HSE06-D3(BJ)//r²SCAN+rVV10 gives the reaction O-AlMe2* + NH2 → O-AlMe(CH2)* + NH3 (hydrogen abstraction by a radical; following O-H* + AlMe3 → O-AlMe2* + CH4; the grafted Al is bonded to one O and one OH of the surface) on OH-terminated α-cristobalite SiO₂(101) with 4.9 OH nm⁻² as single silanols (1.63 nm² cell) (remark: not checked against measurements; no other adsorption site was searched) an adsorption energy before reaction (negative if bound) of -0.32 eV.
DD-PBE0 on r²SCAN+rVV10 geometries predicts that (Sr, F) co-doped rutile TiO₂ with 1 Sr replacing Ti and 2 F replacing O in 16 formula units (lowest arrangement found, stress-free, space group P1) (remark: not checked against measurements; the rutile cell can't hold a distortion that may lower it) has a calculated band gap of 3.3 eV.
ωB97M-V/SMD//B3LYP-D4 with no outer waters gives [Cu(C₂H₃N₃)₂(H₂O)₃]²⁺(aq) (square pyramidal, doublet, ligand bound by 2 ring N, protonated at ring N ×2; ligand, in any protonation state: 1,2,4-triazole) a Wiberg bond order from Cu to the ligand's ring N of 0.25, a lowest Wiberg bond order from Cu to water of 0.07 and a highest Wiberg bond order from Cu to water of 0.17.
ωB97M-V//ωB97X-D3(BJ) predicts that the gas-phase ion-pair formation e⁻ + MoCpH(CO) → MoCp(CO)⁺ + H⁻ + e⁻ (remark: not checked against measurements) has a thermochemical threshold energy at 0 K of 8.35 eV.
DD-PBE0 predicts that an O vacancy in amorphous InGaZnO4 (cooled at 3 K/ps) (168-atom sample no. 7, Fermi level at the conduction band minimum, against ½O2) (remark: a learned potential made the glass; not checked against measurements) has a formation energy at the most stable site (charge +2) of 3.53 eV and a formation energy at the most stable site (charge 0) of 2.40 eV.
r²SCAN + one-dimensional multiphonon theory with HSE06 coupling gives a native carbon interstitial in 4H-SiC (net spin 1 μB at charge -1 and 0 μB at charge -2) (remark: such values missed their lab check badly, and real capture can be far faster) a direct multiphonon capture cross-section at 300 K (electron capture at charge -1) of 7.6e-17 cm².
rev-vdW-DF2 gives adsorbed acetylacetonate decomposing to CH₃C(O)CHC(CH₂)O* + H* on an Al/Co-terminated CoAl(110) slab (acac: acetylacetonate) (remark: not checked against measurements) a reaction energy (each species adsorbed separately) of -0.35 eV.
rev-vdW-DF2 predicts that adsorbed NH₃ on Ru(0001) (cyclopentadienyl precoverage 1.9 nm⁻²) (1.59 nm² cell) (remark: this method missed its lab check on clean surfaces) has an adsorption energy (negative if bound) of -0.82 eV.
optB86b-vdW on r²SCAN geometries gives Al migration by the vacancy mechanism in Rh (Fm-3m) (on Rh's site, paired with a vacancy of Rh) (remark: the same calculation in r2SCAN missed its lab check on differences between solutes) an activation energy of diffusion with equilibrium vacancies of 3.64 eV and an activation energy of diffusion at a fixed vacancy concentration of 1.60 eV.
optB88-vdW//r²SCAN+rVV10 predicts that the reaction WOCl4 → WOCl3* + Cl* (with one of the surface's O pulled off it and onto the W in the product's settled form) on amorphous Al₂O₃ with 7.2 OH/nm² (1.11 nm² cell) (remark: r2SCAN+rVV10 missed its lab check on barriers; a higher saddle may lie on the way; includes a surface proton's move; one patch of a glass that a learned potential made; other bonds change too; the slab has a lower form) has an activation barrier (from the adsorbed state) of 0.67 eV.
RPBE + transition-state theory with a kT/h prefactor predicts that a threefold-coordinated Si atom (Si_3≡Si•) near the interface of HfO₂/SiO₂ on Si(001) (0.6 Å into the Si from interface 4, the lower (001) face of Si against SiO2, total charge 0, reaction: Si• + HF → Si-F + H) (remark: one path at one site in one model; the released atom ends up bonded, not free; not checked against measurements) has a log10 of the zero-point-corrected reverse rate per second (at 125 °C) of -0.3 and a log10 of the zero-point-corrected reverse rate per second (at 400 °C) of 5.4.
r²SCAN gives wurtzite-type ZnO with cadmium substituted on 41.7% of the cation sites (stress-free, one quasi-random Zn28Cd20O48 cell, lowest unconstrained path found for polarization reversal in 48 formula units) (remark: not checked against measurements) a switching barrier of 49.6 meV per formula unit.
scalar-relativistic ωB97M-V predicts that the isolated neutral Be–Br diatomic system (lowest electronic state found, classical scattering by the repulsive part of the potential, by centre-of-mass energy) (remark: not checked against measurements) has a momentum-transfer cross section (at 100 eV) of 2.19 Å², a momentum-transfer cross section (at 300 eV) of 1.11 Å², a momentum-transfer cross section (at 1000 eV) of 0.476 Å² and a momentum-transfer cross section (at 3000 eV) of 0.181 Å².
r²SCAN+rVV10 predicts that the fluorinated wurtzite ZnO(0001) surface with an initial bridging F coverage of 5.6 nm⁻² and 3.7 O atoms per nm² each replaced by 2 F atoms (1.08 nm² cell) (remark: the polar slab has an unscreened field) has a number of broken back bonds in the cell of 0.0.
scalar-relativistic r²SCAN predicts that the isolated neutral Na–Rh diatomic system (lowest electronic state found, classical scattering by the repulsive part of the potential, Rh striking Na at rest, by laboratory energy) (remark: not checked against measurements) has a nuclear stopping cross section (at 548 eV) of 547 eV Å², a nuclear stopping cross section (at 1643 eV) of 972 eV Å², a nuclear stopping cross section (at 5476 eV) of 1610 eV Å² and a nuclear stopping cross section (at 16428 eV) of 2280 eV Å².
r²SCAN predicts that a Zn atom (bonded to 4 O; 3.99 Å from the defect) at an O vacancy holding one H (charge +1; as H on metal; the missing O was bonded to 2 Ga and 1 Zn; nearest metals Ga at 1.7 Å, Zn at 1.8 Å, Ga at 3.0 Å, Zn at 3.5 Å and Zn at 3.5 Å) in amorphous Ga-Zn oxide (Ga:Zn = 1:5) (remark: not checked against measurements; a learned potential made the glass; includes a lasting rearrangement of the glass; without the cell's charged background, about 0.2 eV higher per unit of positive charge; with the core hole its sign may differ) has an initial-state Zn 1s binding-energy shift (relative to its element's mean in the defect-free film) of -0.09 eV and an initial-state Zn 1s binding-energy shift (relative to the same atom without the defect) of 0.30 eV.
rev-vdW-DF2 gives the elementary step CH₃CH₂OH* → CH₃CHOH* + H* on F-covered Mo(110) with 10.7 preadsorbed F atoms per nm² (1.12 nm² cell) (remark: this method missed its lab check on clean surfaces' barriers; the layer has a lower arrangement that the search missed; the barrier may be too high, as the path starts above the reactants' lowest state; the layer rearranges into a higher form than its reference, and a lower one may exist) an activation barrier from the adsorbed reactant of 1.25 eV and an energy of the transition state less that on the clean surface, both relative to the gas of 0.25 eV.
PBEsol ΔSCF on r²SCAN+rVV10 geometries predicts that a surface O atom (bonded to 3 Ti; 0.1 Å below the adsorbate-free surface's top heavy atom) beside the adsorbed product of the step O-H* + MoO2Cl2 → O-MoO2Cl* + HCl on O/TiN(111) (1 ML in bulk-continuation N sites, 1/3 of the O present as OH) (coverage 1.08 per nm²) (remark: its lab check passed, but had no case like this; an idealized termination; the product may have lower forms) has a core-level O 1s binding energy (from the Fermi level, calibrated to one measured line) of 530.20 eV.
GGA-PBEsol gives the band of the bend of SiH bonded to three Si (2 modes per cell) at the reacting site before the step H* + Cl* → HCl(g) (at neighbouring atoms of two dimers in one row (Si-H and Ge-Cl)) on (001)-oriented silicon (2×1 surface, bare apart from the active site) (2.4 nm² cell) a harmonic wavenumber (intensity-weighted mean) of 562 cm-1.
r²SCAN+rVV10 gives adsorbed SF₆ on a hydroxylated monoclinic HfO₂(-111) slab with 2.3 terminal OH, 2.3 bridging OH and 2.3 H₂O per square nanometre (coverage 0.76 per nm², intact) a net Bader charge on the adsorbate of -0.03 e and a vacuum level shift on adsorption of -0.11 eV.
PBE0-D3(BJ)//ωB97X-D3(BJ) gives the gas-phase ligand exchange MoF6 + SiH(CH3)3 → MoHF5 + SiF(CH3)3 (remark: not checked against measurements; part of the path wasn't followed, so the barrier may be higher) an activation enthalpy at 298 K (from separated reactants, singlet path) of 55.0 kJ/mol.
r²SCAN gives monoclinic (P21/c) HfO2 with C on 3.12% of the cation sites (stress-free, one quasi-random Hf31CO64 cell) (remark: not checked against measurements) an energy relative to the polar Pca21 phase of -63.6 meV per formula unit.
r²SCAN-D4//ωB97X-D3(BJ) predicts that the gas-phase dissociative electron attachment e⁻ + SeCl(SMe) → Se(SMe) + Cl⁻ (remark: not checked against measurements) has a thermochemical threshold energy at 0 K of -1.20 eV.
B2GP-PLYP-D3(BJ)//ωB97X-D3(BJ) predicts that the gas-phase dissociation HfCl4(py) → HfCl3(py) + Cl (py: pyridine) (remark: not checked against measurements) has a bond dissociation energy at 0 K of 4.87 eV.